1. KTlCdSnTe$_4$ (space group No. 23): DFT (LDA) hole mass (harmonic mean over directions) 0.607 m_e
2. Sc3Ni2Hg (space group P4/mmm): DFT-HSE06 volume 17.6 Å³/atom
3. Re3VS4Te4 (space group R3m), on the lattice of Re3SnS4Te4: PBEsol+DMFT largest lasting moment of a d shell in the paramagnet 0.163 μB, largest instantaneous moment of a d shell 1.775 μB, mass enhancement of the quasiparticles 1.073
4. Ba2Au3Sn4As (space group P-4m2): PET-MAD-S 1.6 (machine-learned potential) bulk modulus 58 GPa